Calculated properties

α-quartz SiO2 (P3221), Hf on Si's site next to interstitial H, charge -1, C1 symmetry, local vibrational mode: the 3rd highest of 4, in a phonon gap by RPBE at r2SCAN's lattice (remark: its lab check passed, but had no case like this) → harmonic wavenumber (72-site cell, one k-point) 969 cm-1
otherwise H-covered Si(110), band of the bend of SiH bonded to Ge and two Si (mixed with the bend of SiH bonded to three Si; 2 modes per cell) at the reacting site after the step Cl* + H* → HCl(g) (at two bonded surface atoms (Si-Cl and Ge-H)), 1.3 nm² cell by rev-vdW-DF2 (remark: the product may have lower forms) → harmonic wavenumber (intensity-weighted mean) 591 cm-1
hydroxylated monoclinic HfO2(-111) with terminal and bridging OH densities of 2.3 and 2.3 nm⁻² respectively, band of the O-H stretch of OH bonded to two Hf (one mode per cell) at the reacting site after the step OH* + CF3COOH → O2CCF3* + H2O, cell covering 1.3 square nanometres by rev-vdW-DF2 (remark: such values missed their lab check in r2SCAN+rVV10; the product may have lower forms) → harmonic wavenumber 3672 cm-1
4H-SiC, Al_Si-H_i, 4H polytype, charge 0, Cs symmetry, local vibrational mode: the 4th highest of 4, a bend or wag of H across its bond to C, in a phonon gap by r2SCAN meta-GGA (remark: its lab check passed, but had no case like this) → harmonic wavenumber 683 cm-1
dimerized Ge(100)-(2×1) slab with one Ge–OH and one Ge–H bond per dimer (all Ge–OH on the same side of the row), band of the Ge-H stretch of GeH bonded to three Ge (one mode per cell) at the reacting site before the step O-H* + Hf(NMe2)4 → O-Hf(NMe2)3* + HNMe2, cell covering 1.3 square nanometres by r2SCAN+rVV10 → harmonic wavenumber 2067 cm-1, anharmonic wavenumber (Morse estimate) 1987 cm-1, harmonic wavenumber with D in place of H 1472 cm-1
monoclinic Ga2O3, C_O center, charge -2, at a 4-fold site of O, Cs symmetry, local vibrational mode: the only one, mainly a stretch of Ga-C by HSE06 at r2SCAN's lattice (remark: its lab check passed, but had no case like this) → harmonic wavenumber 922 cm-1
bare AlN(10-10), band of the umbrella of CH3 bonded to N (mixed with the antisymmetric deformation of CH3 bonded to N; the lower in wavenumber of 2 such; one mode per cell) at the reacting site after the step SiMe3(NMe2) → SiMe3* + NMe2*, 0.9 nm² cell by rev-vdW-DF2 (remark: the product may have lower forms) → harmonic wavenumber 1362 cm-1
gaseous WSF2⁻, doublet, anion of: difluorosulfidotungsten by ωB97X-D3(BJ) → harmonic wavenumber (mode 1 of 6 in ascending order) 120 cm-1, harmonic wavenumber (mode 2 of 6 in ascending order) 135 cm-1, harmonic wavenumber (mode 3 of 6 in ascending order) 160 cm-1, harmonic wavenumber (mode 4 of 6 in ascending order) 540 cm-1, harmonic wavenumber (mode 5 of 6 in ascending order) 575 cm-1, harmonic wavenumber (mode 6 of 6 in ascending order) 614 cm-1
alpha-Al2O3, C_O-Ca_Al, charge +1, C1 symmetry, local vibrational mode: the 2nd highest of 2 by RPBE at r2SCAN's lattice (remark: its lab check passed, but had no case like this) → harmonic wavenumber (80-site cell, one k-point) 946 cm-1
clean Si0.75Ge0.25(001)-2×1, band of the antisymmetric deformation of SiH3 bonded to Si (2 modes per cell) at the reacting site after the step SiH4(g) → SiH3* + H* (at the two atoms of one dimer (bare Si and bare Si)), 2.4 nm² cell by r2SCAN+rVV10 (remark: the product may have lower forms) → harmonic wavenumber (intensity-weighted mean) 933 cm-1, harmonic wavenumber with D in place of H 669 cm-1
beta-Si3N4 (P63/m), C on N's site next to C on Si's site, charge +2, C1 but nearly Cs symmetry, local vibrational mode: the highest of 3, shared by the defect's C and C by RPBE at r2SCAN's lattice → harmonic wavenumber 1332 cm-1
hydroxylated MgO(111), with 13.1 bridging OH per nm², band of the antisymmetric C-H stretch of CH3 bonded to Si (6 modes per cell) at the reacting site after the step O-H* + SiMe3(NMe2) → O-SiMe3* + HNMe2, cell covering 0.9 square nanometres by r2SCAN+rVV10 (remark: such values missed their lab check in r2SCAN+rVV10; the product may have lower forms) → harmonic wavenumber (intensity-weighted mean) 3075 cm-1, anharmonic wavenumber (Morse estimate) 2946 cm-1, harmonic wavenumber with D in place of H 2275 cm-1